Calculated properties

the aqueous reaction H3PO4 + Zn(OH)(OSn(OH)3)(H2O)2 → Zn(OH)(OP(O)(OH)2)(H2O)2 + Sn(OH)4 (undissociated molecules at 1 mol/L in pure water, no explicit solvent) was studied in ωB97M-V/C-PCM//B3LYP-D4 (remark: checked against only a few measurements), where its ΔG of reaction (25 °C) equals -48.3 kJ mol⁻¹.
gaseous Sn(NMe2)4 (name: tetrakis(dimethylamido)tin (TDMASn)) was studied in ωB97M-V//ωB97X-D3(BJ), where its N 2p character of the excess-electron orbital in the relaxed anion equals 34 %, its Sn 5p character of the excess-electron orbital in the relaxed anion equals 28 %, its Sn 5s character of the excess-electron orbital in the relaxed anion equals 20 %, its H 1s character of the excess-electron orbital in the relaxed anion equals 5 %, its C 2p character of the excess-electron orbital in the relaxed anion equals 4 % and its fraction of the excess-electron orbital not spanned by the occupied free-atom shells at the anion equilibrium geometry equals 5 %.
the gas-phase dissociative ionization e⁻ + Nb(NtBu)(OH)2 → Nb(NtBu)(OH) + OH⁺ + 2 e⁻ was studied in r2SCAN-D4//ωB97X-D3(BJ) (remark: not checked against measurements; a ground state's spin is unsure), where its thermodynamic threshold (T = 0 K) equals 18.27 eV.
Within a collision-limit estimate on CCSD(T)//PBE0-D3(BJ), the gas-phase reaction Mn(MeCp)2 → Mn(MeCp) + MeCp (remark: not checked against measurements; a ground state's spin is unsure) is found to have a log10 of the upper limit to the high-pressure-limit rate constant (s⁻¹) at 200 °C of -11.0, a log10 of the upper limit to the high-pressure-limit rate constant (s⁻¹) at 300 °C of -5.3 and a log10 of the upper limit to the high-pressure-limit rate constant (s⁻¹) at 400 °C of -1.2.
Within HSE, O_i in amorphous InGaZnO4 generated with a cooling rate of 270 K/ps (at a site where it rests at charge 0 as a peroxide ion, with O bonded to Zn at 1.91 Å, Ga at 2.05 Å, and O bonded to Ga at 1.98 Å, Zn at 1.99 Å) (remark: a learned potential made the glass; not checked against measurements, and a related check on crystals missed; one site in one model) is found to have a (-2/0) CTL above the VBM of 1.35 eV.
Hf on In's site next to a vacancy of In in bixbyite In2O3 [Ia-3] (charge -2, on the In site with 6 O at 2.18 Å and the In site with 6 O at 2.13 to 2.23 Å) was studied in r²SCAN, where its Bader charge on a single O atom at 1.5 Å from the defect centre equals -1.27 e, its Bader charge on a single O atom at 1.6 Å from the defect centre equals -1.28 e, its Bader charge on a single O atom at 2.8 Å from the defect centre, the lower of 2 distinct values there equals -1.32 e, its partial charge q from Bader analysis of one O atom 2.8 Å away from the defect center, the higher in signed value of 2 types there equals -1.25 e, its Bader charge on a single O atom at 2.9 Å from the defect centre equals -1.32 e and its average partial charge from Bader analysis of 2 indium atoms 2.9 Å away from the defect center equals 1.94 e.
Within RPBE, a Si dangling bond (backed by one Ge, one O and one Si) near the interface of HfO2/SiO2 on Si0.75Ge0.25(001) strained to Si (0.6 Å into the Si0.75Ge0.25 from interface 1, the upper (001) face of Si0.75Ge0.25 against SiO2, total charge 0, reaction: Si• + HCl → Si-Cl + H) (remark: one path at one site in one model; the molecule starts bonded to another atom; the released atom ends up bonded, not free; an end point may not be fully relaxed; not checked against measurements) is found to have an initial-state energy relative to the isolated neutral dangling bond and gas-phase HCl of -0.09 eV.
the dissociation of gaseous WO(NH2) into WO and NH2 was studied in r2SCAN-D4//ωB97X-D3(BJ) (remark: not checked against measurements; a ground state's spin is unsure), where its D_0 equals 4.25 eV.
Within r2SCAN+SOC, NbRuB [Pmma, orthorhombic] (r2SCAN structure, axes b < c < a) is found to have a vF (Fermi-surface average) of 3.29 ×10⁵ m/s.
Within optB88-vdW//rev-vdW-DF2, dissociation of adsorbed SiI2 into SiI* and I* on Si-terminated TaSi2(10-12) (remark: not checked against measurements; the surface itself rearranges) is found to have a reaction energy relative to isolated adsorbed species, without coadsorbate interactions of -0.92 eV.
Within r2SCAN+SOC + Boltzmann transport with a constant relaxation time, ZrGa2 [Cmmm, orthorhombic] (r2SCAN structure, axes a < c < b) (remark: the same calculation in r2SCAN missed its lab check on Hall coefficients for a constant mean free path; a component's sign depends on the scattering that is assumed) is found to have an ordinary low-field Hall coefficient RH for B ∥ a at 295 K (negative for electrons) of -3.57 ×10⁻¹⁰ m³/C, a weak-field ordinary Hall coefficient at 295 K with the magnetic field along the b axis of 2.54 ×10⁻¹⁰ m³/C, an initial slope dρ_H/dB of the ordinary Hall resistivity at 295 K for B ∥ c (negative if electron-like) of 2.70 ×10⁻¹⁰ m³/C and a direction-averaged initial slope dρ_H/dB of the ordinary Hall resistivity at 295 K (negative if electron-like) of 0.557 ×10⁻¹⁰ m³/C.
A Zn atom (neighbours O at 1.82, 1.91, 1.99 and 2.25 Å; nearest metal Zn at 2.88 Å; 2.77 Å from the defect) at interstitial H (charge +1; as a hydroxyl; nearest metals Zn at 2.6 Å, In at 2.7 Å, Zn at 2.8 Å, In at 2.9 Å and In at 3.2 Å) in a-In-Zn-O (cation ratio In:Zn = 5:1) was studied in r²SCAN (remark: not checked against measurements; a learned potential made the glass; without the cell's charged background, about 0.2 eV higher per unit of positive charge; with the core hole its sign may differ), where its initial-state Zn 1s core-level binding energy shift relative to the Zn average in the defect-free film equals 0.56 eV and its defect-induced initial-state shift in the Zn 1s binding energy of the same atom equals 0.67 eV.
Ru(CH2C(CH)CH2) adsorbed on Ru/Si-terminated CsCl-type RuSi(110) was studied in RPBE//rev-vdW-DF2 (remark: the same calculation in rev-vdW-DF2 missed its lab check), where its formation energy, ΔE_form, using solid Ru, CH4 gas and H2 gas as references equals 6.19 eV.
Within transition-state theory on r2SCAN+rVV10, the reaction O-H* + Ti(OiPr)4 → O-Ti(OiPr)3* + iPrOH (first ligand exchange) on hydroxylated monoclinic HfO2(-111), with 2.3 terminal OH and 2.3 bridging OH per nm² (1.31 nm² cell) (remark: this method missed its lab check on barriers) is found to have a log10 of the rate coefficient in s⁻¹ for crossing the barrier out of the adsorbed state at 100 °C of 4.3, a log10 of the rate coefficient in s⁻¹ for crossing the barrier out of the adsorbed state at 200 °C of 6.1, a log10 of the rate coefficient in s⁻¹ for crossing the barrier out of the adsorbed state at 300 °C of 7.3 and a log10 of the rate coefficient in s⁻¹ for crossing the barrier out of the adsorbed state at 400 °C of 8.1.
Within transition-state theory on HSE06-D3(BJ)//r2SCAN+rVV10, the reaction Si2H6(g) → SiH3* + SiH3* (dissociative adsorption) at the two atoms of one dimer (bare Si and bare Si) on otherwise H-covered Si(001)-2×1, with one C atom in the nearest like top site that isn't bonded to the site (2.36 nm² cell) (remark: r2SCAN+rVV10 missed its lab check on barriers) is found to have a log10(rate/s⁻¹) per free site from the gas at 1 Torr, 400 °C of 2.6, a log10(rate/s⁻¹) per free site from the gas at 1 Torr, 600 °C of 2.5, a log10(rate/s⁻¹) per free site from the gas at 1 Torr, 800 °C of 2.4, a log10(rate/s⁻¹) per free site from the gas at 1 Torr, 1000 °C of 2.3, a log10 of the rate coefficient in s⁻¹ for crossing the barrier out of the adsorbed state at 400 °C of 9.5 and a log10 of the rate coefficient in s⁻¹ for crossing the barrier out of the adsorbed state at 600 °C of 10.1.
Within GGA-PBEsol, grain boundary diffusion of B in bcc Mo along the Σ3(111)[1-10] symmetric tilt boundary (remark: the same calculation in r2SCAN missed its lab check) is found to have an interstitial B migration energy along [1-10] of 1.98 eV and an interstitial B migration energy along [11-2] of 2.02 eV.
the surface reaction cyclo[C(CH(CH3)2)CHCHC(CH2)CHCH](a) → cyclo[C(C(CH3)2)CHCHC(CH2)CHCH](a) + H(a) on the Ru(0001) facet was studied in harmonic transition-state theory on RPBE//rev-vdW-DF2, where its log10 kf(200 °C) in s⁻¹ equals 6.4, its log10 kf(300 °C) in s⁻¹ equals 7.5, its log10 kf(400 °C) in s⁻¹ equals 8.3 and its log10 of the reverse rate coefficient in s⁻¹ per surface site at 300 °C, for unit coverages of the reacting species equals 8.2.
Within ωB97M-V/SMD//B3LYP-D4 with no outer waters, [CoCl3(OH)(H2O)2]⁻ dissolved in water (octahedral, singlet) (remark: a closed shell was kept, though an open one is lower) is found to have a HOMO level of -9.377 eV, a lowest unoccupied molecular orbital (LUMO) energy (state may be diffuse) of -0.243 eV, a ΔG_solv (implicit solvent) of -267.9 kJ mol⁻¹ and a dipole moment (origin at the center of mass) of 7.13 D.
Within HSE06 + Boltzmann transport with a constant mean free path, Pt5SnP [P4/mmm, tetragonal] (r2SCAN structure) (remark: not checked against measurements; the lattice has imaginary phonons at 295 K in one or more functionals) is found to have an orbital magnetoresistance with the field perpendicular to the current (three-axis average, field × mean free path = 100 T nm) of 0.61 %, an orbital magnetoresistance with the field perpendicular to the current (three-axis average, field × mean free path = 1000 T nm) of 26 %, an orbital contribution to the longitudinal magnetoresistance at Bλ = 100 T nm, averaged over x, y and z of 0.34 % and an orbital contribution to the longitudinal magnetoresistance at Bλ = 1000 T nm, averaged over x, y and z of 13 %.
The reaction O-Hf(OMe)3* → O-HfH(OMe)2* + H2C=O (β-hydride elimination; following O-H* + Hf(OMe)4 → O-Hf(OMe)3* + MeOH; the grafted Hf is bonded to one O and one OH of the surface) on low-cristobalite SiO2(101) with 4.9 single silanol groups per square nanometre (1.63 nm² cell) was studied in rev-vdW-DF2//r2SCAN+rVV10 (remark: not checked against measurements; the saddle may be that of another motion), where its activation energy barrier (Ea) equals 2.40 eV, its reverse barrier from the adsorbed products equals 0.13 eV and its overall barrier height, largest energy difference between any state and a later, higher one, counting desorption equals 2.91 eV.
Within r2SCAN+rVV10, the band of the bend of OH bonded to Ge (2 modes per cell) at the reacting site after the step O-H* + MoO2Cl2 → O-MoO2Cl* + HCl on OH/H-terminated Ge(100)-(2×1) (one of each per dimer, all OH on the same side of the dimer row) (1.3 nm² cell) (remark: the product may have lower forms) is found to have an intensity-weighted band centre (harmonic) of 916 cm^-1 and a harmonic band position after H → D exchange of 687 cm^-1.
Within PBE0-D3(BJ), the gas-phase reaction SnH3(NHtBu) → SnH2 + tBuNH2 (remark: not checked against measurements) is found to have a ΔH‡ (298 K), one step of 182.6 kJ mol⁻¹ and a STS − S_reactants at 298 K and 1 bar, single step of 1 J/(mol K).
the gas-phase reaction [GaBr]2 → 2 GaBr was studied in a collision-limit estimate on PBE0-D3(BJ) (remark: not checked against measurements), where its log10 of the upper limit to the high-pressure-limit rate constant (s⁻¹) at 200 °C equals 8.7, its log10 of the upper limit to the high-pressure-limit rate constant (s⁻¹) at 300 °C equals 10.1 and its log10 of the upper limit to the high-pressure-limit rate constant (s⁻¹) at 400 °C equals 11.0.
Within rev-vdW-DF2, CH2C(CH2)OH adsorbed on the Ir(111) surface (remark: this method missed its lab check) is found to have a formation energy E_f with respect to gaseous CH4, H2O and H2 of 2.04 eV.